Calculated properties

When bis(cyclopentadienyl)ruthenium adsorbed on a full inhibitor layer of ethanol (bound by EtOH → C2H5O* + ½ H2; 4.7 per nm²), less one molecule per cell, on bare Cu(111) surface (A = 1.48 nm² per cell) is calculated with r2SCAN+rVV10, the shortest distance from the molecule's H to the surface's Cu is 2.65 Å, the height of the precursor's Ru above the undisturbed layer's top heavy atom is 1.3 Å and the net Bader charge of the adsorbed molecule is -0.03 e.